Simulation summary

Ti5Rh4Pb2 [I4/mmm, #139] | r2SCAN+rVV10 | magnetic moment per atom: 0.2 μ_B/atom